| Formula | Case | Functional | Remark | Result |
|---|---|---|---|---|
| bare W(110) | reaction Hf(NO3)4 → HfN4O12* (with its ring open) at a full inhibitor layer of acetic acid (bound by AcOH → C2H3O2* + ½ H2; 7.4 per nm²), less one molecule per cell,, 1.48 nm² cell, gas at 10 Pa | transition-state theory on optB88-vdW//r2SCAN+rVV10 | not checked against measurements; a higher saddle may lie on the way; an unconfirmed saddle; the inhibitors move aside, over an unknown barrier; with estimated vibrations | log10(k_−1/s⁻¹) for the reverse step at 250 °C 0.7; log10 of the reactive sticking probability at 250 °C 0.0 |
| non-crystalline Si3N4 with 4.3 surface NH2 and 4.3 surface NH per square nanometer | reaction N-H* + Ru(EtCp)(dmpd) → N-Ru(EtCp)* + Hdmpd (Ru(EtCp)(dmpd) = (2,4-dimethylpentadienyl)(ethylcyclopentadienyl)ruthenium) at a full inhibitor layer of acetylacetone (enol) (bound by Hacac + NH2* → C5H7O2* + NH3; 3.4 per nm²), less one molecule per cell,, 1.16 nm² supercell | rev-vdW-DF2//r2SCAN+rVV10 | not checked against measurements; a higher saddle may lie on the way; from a constrained structure, not a true saddle; its edge-sharing tetrahedra may be unusually reactive; one patch of a glass that a learned potential made; the constraint may raise the top; the slab has a lower form | ΔE‡ relative to the separated reactants 2.17 eV; E_TS(inhibited) − E_TS(uninhibited), each at its best site 1.76 eV |
| amorphous Ga-Zn oxide (Ga:Zn = 1:5) | O atom (bonded to 1 Ga and 3 Zn; 3.87 Å from the defect) at interstitial H (charge -1; as a hydroxyl; nearest metals Zn at 2.4 Å, Zn at 2.4 Å, Zn at 2.4 Å, Ga at 2.9 Å and Zn at 2.9 Å) | DFT-r2SCAN | such values missed their lab check; a learned potential made the glass; metals trap two of the electrons, and in HSE06 such forms are almost never as stable as charge +1 | ¹⁷O quadrupolar coupling constant C_Q 2.05 MHz; electric-field-gradient (EFG) asymmetry η 0.77 |
| the gas-phase dissociative electron attachment e⁻ + AsHF2 → AsF2⁻ + H | - | r2SCAN-D4//ωB97X-D3(BJ) | not checked against measurements | thermochemical onset at 0 K 1.74 eV |
| solid Al(C2H6Se)Cl3 (C2H6Se has SMILES C[Se]C) | molecular crystal, space group Pbcm, 4 formula units per primitive cell | rev-vdW-DF2 | this method missed its lab check on differences between like compounds; probably too high, as the crystal has no thermal expansion or disorder | solid-to-vapor entropy change at 1 bar and 298 K 206 J/(mol K) |
| an antiparallel bilayer of SnS2 in AbC AcB stacking | sites lettered from the bottom, anions in capitals, doped by two symmetric gates, carriers at 300 K, atoms held fixed, steps are vacuum above minus below, each extrapolated to the plane midway between the outermost atoms | DFT (LDA) | the same calculation in r2SCAN+rVV10 missed its lab check | electrostatic potential step at n_e = 3×10¹³ cm⁻² -18.9 mV |
| Mo6/Ru(0001) | most stable isomer not lying flat on the surface | r2SCAN+rVV10 | - | d_min(Mo-Mo) in the cluster 2.31 Å; shortest adsorbate–Ru(surface) distance 2.44 Å; net Bader charge of the cluster 1.68 e; total Hirshfeld spin moment of the cluster 0.0 μ_B; metal–support adhesion energy of the whole cluster, with the free cluster held in its adsorbed shape (positive if bound) 18.06 eV |
| perovskite (SrTiO3)_4 cell with 1 H inserted interstitially and Y occupying 1 of the Ti positions | lowest-energy configuration found, zero stress, space group P1, pseudocubic axes with a ≤ b ≤ c | DFT-PBEsol | not checked against measurements; omits the quantum motion that keeps real SrTiO3 non-polar; includes local shifts around the defects | mean polar off-centring of titanium along the a axis 0.006 Å; mean polar displacement Δ_Ti along b 0.026 Å; polar displacement parallel to c averaged over titanium sites 0.140 Å |
| Pca2_1 Hf0.5Zr0.5O2 (001) slab in vacuum (6 cation layers) | polar axis c, Hf and Zr in alternate planes, 1×2 cell, with 2 × (OH⁻ added on the positive face and H⁺ added on the negative face), doped with 2 La for Hf and 1 O vacancy per 53 Å² cell, dopants in the outermost cation layer at the polarization's negative face | PBEsol on r2SCAN+rVV10 geometries | not checked against measurements | reaction energy for La doping that consumes hexagonal La2O3 and yields monoclinic HfO2 -0.707 eV per La |
| monoclinic Ga2O3 | point defect Sb(Ga), at the 4i position with 6 O nearest neighbours, average bond length 2.00 Å, with elemental reservoirs | DFT-HSE06 | not checked against measurements | formation energy (E_F = E_g/2) 1.15 eV; energetically most favorable charge state, Fermi level halfway between VBM and CBM 2 e; E_form at the VBM (q = +2) -3.08 eV; E_form at the VBM (q = 0) 4.03 eV |
| reaction Rh(C2H4)* → Rh* + C2H4* on Si-terminated MnP-type RhSi(011) (axes b < a < c) | - | r2SCAN+rVV10//rev-vdW-DF2 | this method puts whole depositions too far uphill | reaction energy with each species adsorbed separately 0.62 eV |
| amorphous ZrO2 | one H2O molecule, at one cell's lowest site, centred 2.12 Å from the nearest atom of the undisturbed glass, closest contact H to O 1.31 Å | r2SCAN on r2SCAN+rVV10 geometries | not checked against measurements; a learned potential made the glass; bonds of the glass change; for the intact gas, which may also react with the glass | gas insertion energy E_ins (w.r.t. the free gas, negative for binding) -0.72 eV |
| anatase TiO2 with 2 Dy for Ti and 1 O vacancy in 12 formula units | lowest arrangement found, stress-free | HSE06 on r2SCAN+rVV10 geometries | the same calculation in r2SCAN+rVV10 missed its lab check; the rutile cell is partly reconstructed; the rutile cell can't hold a distortion that may lower it; the anatase cell is partly reconstructed; these methods wrongly put other TiO2 phases below rutile | total energy referenced to the rutile polymorph -67.3 meV per formula unit |
| interstitial H in amorphous In-Ga-Zn-O with an In:Ga:Zn atomic ratio of 3:1:1 | S7 (168-atom structural model) | HISS | a learned potential made the glass; the activation energy is too high, to judge by measurements | activation energy for long-range migration out of the deepest trap site, charge +1 1.30 eV |
| diffusion of the Si vacancy in bulk C54 TiSi2 | - | RPBE+D4 | the same calculation in r2SCAN missed its lab check | migration activation energy 0.57 eV |
| bare anatase TiO2(101) | ordered monolayer of the alcohol C4H10O (R-OH → RO* + H*, R = butyl, H* on a surface anion) | rev-vdW-DF2 | this kind of calculation missed its lab check; at one density or more, protons moved, so the layer isn't quite the equation's product | grafting density giving the lowest per-molecule energy (of 2.58, 3.45 and 5.17) 3.45 molecules/nm² |